DFT results

Ti3VO8 [P2/m, no. 10] | DFT-HSE06 | largest single-site spin moment (m_max) 0.927 Bohr magnetons